Computed values

SevenNet-l3i5 (machine-learned potential) gives Al$_7$As$_4$P$_3$ in C2 a Hill-averaged shear modulus G$_H$ of 35.20 GPa and a VRH-averaged elastic modulus E of 91.70 GPa. MACE-MPA-0 (machine-learned potential) predicts that IrMn$_3$ in P6$_3$/mmc ([1$\bar{1}$00], [0001] shear strain component = +5.4%) has a strain energy of 8.742 meV atom⁻¹ and a tangential stress of 4.347 GPa. PBEsol gives ordered Hg$_{0.5}$Zn$_{0.5}$Te in R3m a heat of formation of -0.3 eV atom⁻¹. SCAN predicts that Al$_2$HfO$_6$Pb in P4/mmm has a heat of formation of -2.8 eV atom⁻¹. r2SCAN gives C$_5$Ta$_4$Zr in C2/m an a-axis lattice constant of 10.57 angstrom, a unit-cell edge length b of 3.184 angstrom, a length of lattice vector c of 7.809 angstrom, a density of 12.70 g/cm3, a mean distance to the closest neighbouring atom of 2.225 angstrom and an angle between the a and c axes of the conventional cell of 119.5 °. PBEsol predicts that Al$_7$As$_2$P$_3$Sb$_2$ in R3m has an elastic stiffness constant C$_{33}$ of 139.3 GPa, an elastic stiffness constant C$_{44}$ of 32.19 GPa, a Hill-averaged Poisson ratio of 0.273, a hardness (Vickers, empirical estimate) of 5.661 GPa, a polycrystalline longitudinal elastic wave velocity v$_l$ of 5.938 km s⁻¹ and a transverse elastic wave velocity in the polycrystal of 3.317 km s⁻¹. PBEsol predicts that NaLiAg2In4S8 in C2 (+1.5% biaxial strain in the (001) plane) has an a-axis lattice constant of 8.436 angstrom, a unit-cell edge length b of 11.34 angstrom, a length of lattice vector c of 8.193 angstrom, a density of 4.074 g/cm3, a mean distance to the closest neighbouring atom of 2.492 angstrom and a minimum first-shell coordination distance d$_{min}$ of In of 2.458 angstrom. PBE gives BiLi$_2$NbO$_6$ in R3 (ordered, space group R3, 54% unlike pairs) an atomic volume of 12 Å³/atom. PBEsol predicts that CrNiP$_2$ in P$\bar{3}$m1 has an atomic volume of 12 Å³/atom. In the lab, Cu2MnSnS4 (I-42m) shows a density of 4.343 g/cm³ (tetragonal, X-ray density) and a = 5.506 Å (tetragonal). PBE gives stannite copper manganese tin sulfide in I$\bar{4}$2m a density of 4.305 g/cm3, a mean distance to the closest neighbouring atom of 2.350 angstrom, an a-axis lattice constant of 5.513 angstrom, a length of lattice vector c of 10.89 angstrom and a mean bond length between the Mn site and its 4 nearest neighbours of 2.399 angstrom. PBEsol predicts that PbSi5C6 in P3m1 (+0.8% biaxial strain in the (10-10) plane) has a length of lattice vector c of 15.88 angstrom, a density of 5.003 g/cm3, a mean distance to the closest neighbouring atom of 1.912 angstrom, a minimum first-shell coordination distance d$_{min}$ of C of 1.838 angstrom, a maximum first-shell C–neighbour separation r$_{max}$ of 1.944 angstrom and a lattice strain Δd/d$_0$ of the (10$\bar{1}$0) planes of -0.303 %. PET-OMat-S (machine-learned potential) predicts that La$_3$N$_3$O$_4$Ta$_2$ in I$\bar{4}$m2 (-2.25% strain along the [110] axis, no transverse cell relaxation) has a strain energy of 5.941 meV atom⁻¹ and a σ (uniaxial, tension positive) of -6.066 GPa. PBEsol gives MoRuV$_2$ in Fm$\bar{3}$m a N(E) within ~0.2 eV of E$_F$ of 0.524 states/eV per atom. WC gives FeCo2Ni in P-6m2 a N(E) within ~0.2 eV of E$_F$ of 1.086 states/eV per atom, an average Fermi velocity of 2.600 10⁵ m/s, a degree of spin polarisation around E$_F$ of -59.81 % and a highest spin moment of any atom of 2.281 μ_B. rev-vdW-DF2 predicts that Mn$_2$P$_2$S$_3$Se$_3$ in Cm (biaxial ε$_∥$ = -1%, (001) plane) has a net spin moment of 0.0 μB/atom. BLYP predicts that Ag2GaVTe4 in I-4 (+3% uniaxial strain along [001], other dimensions held) has a net spin moment of 0.2 μB/atom. r²SCAN0 gives Na2MgGeO4 in Pmm2 (on the lattice of Na2CdGeO4) a calculated direct gap E$_g$,dir of 2.460 eV. PET-OMat-S (machine-learned potential) predicts that GeNi$_3$PtSi$_3$ in Pm has a B$_0$ of 157 GPa. PBEsol predicts that CuInO$_6$Sn$_2$ in Amm2 has an atomic volume of 14 Å³/atom. PBEsol predicts that CrKO$_7$P$_2$ in C2 (lattice parameters set to KCrAs$_2$O$_7$ values) has a net spin moment of 0.3 μB/atom. MACE-MPA-0 (machine-learned potential) gives CoFeO$_8$W$_2$ in P2 (biaxial ε$_∥$ = +3%, (001) plane) a strain energy of 12.09 meV atom⁻¹ and a mean biaxial stress (tension positive) of 5.105 GPa. rigid-ion Morse (force field) predicts that MgZn5O6 in Cm has an atomic volume of 12 Å³/atom. PBEsol predicts that Co$_2$FeMnNi$_4$ in Pmm2 ([010], [001] shear strain component = +4.5%) has a N(E) within ~0.2 eV of E$_F$ of 0.985 states/eV per atom, a degree of spin polarisation around E$_F$ of -9.50 %, a highest spin moment of any atom of 2.887 μ_B, a strain energy of 10.22 meV atom⁻¹ and a tangential stress of 6.878 GPa. rev-vdW-DF2 gives SnTe$_4$W in P$\bar{6}$m2 (remark: without LO-TO splitting) a maximum zone-center phonon frequency (no LO-TO splitting) of 229 1/cm. PBEsol gives BrIK$_2$O$_6$ in Cm an electron band mass of 0.46 m₀. PET-MAD-S 1.6 (machine-learned potential) predicts that HfZrCN in P4/mmm has a B$_0$ of 211 GPa. PBEsol predicts that AuBiCuSb in P3m1 has a density of 11.21 g/cm3, a mean distance to the closest neighbouring atom of 2.693 angstrom, an a-axis lattice constant of 4.380 angstrom, a length of lattice vector c of 5.271 angstrom and a mean bond length between the Sb site and its 6 nearest neighbours of 2.841 angstrom. LDA predicts that ScIn2AlO6 in Cm (+2% biaxial strain in the (010) plane, other dimensions held) has a mean distance to the closest neighbouring atom of 1.989 angstrom, a minimum first-shell coordination distance d$_{min}$ of Sc of 1.950 angstrom and a maximum first-shell Sc–neighbour separation r$_{max}$ of 2.208 angstrom. SCAN gives AsIn$_3$P$_2$ in P3m1 (biaxial ε$_∥$ = +0.75%, (0001) plane) an atomic volume of 27 Å³/atom. PBEsol gives As$_2$Ga$_3$Sb in P3m1 (lattice parameters set to In$_3$As$_2$Sb values) a Hill-averaged shear modulus G$_H$ of 25.38 GPa, a VRH-averaged elastic modulus E of 52.47 GPa, an elastic stiffness constant C$_{11}$ of 53.48 GPa, an elastic stiffness constant C$_{12}$ of 3.35 GPa, an elastic stiffness constant C$_{13}$ of -0.50 GPa and an elastic stiffness constant C$_{33}$ of 57.19 GPa. PBE predicts that NiCu3 in Pmmm (-3.6% biaxial strain in the (001) plane, other dimensions held) has a mean distance to the closest neighbouring atom of 2.458 angstrom, a minimum first-shell coordination distance d$_{min}$ of Cu of 2.458 angstrom and a maximum first-shell Cu–neighbour separation r$_{max}$ of 2.591 angstrom. r2SCAN predicts that GeSiW in Cm (+3% strain along the [010] axis, no transverse cell relaxation) has a N(E) within ~0.2 eV of E$_F$ of 0.118 states/eV per atom, a strain energy of 16.61 meV atom⁻¹ and a σ (uniaxial, tension positive) of 12.17 GPa.